When unstrained ClFPb (P4/nmm) is measured, the refractive index is 2.15 (single crystal, at 420 nm). matlockite (ClFPb) (#129) ((100) plane strained biaxially by -3%) was studied in DFT (PBEsol), where its min. optical phonon freq. at Γ (imag. as negative) equals 45.51 cm-1, its average electronic part of the relative permittivity equals 4.883 and its directionally averaged long-wavelength refractive index equals 2.210.
AlBN2 (#51) (pressure: 1.5 GPa) was studied in rev-vdW-DF2, where its min. optical phonon freq. at Γ (imag. as negative) equals -81.12 cm-1.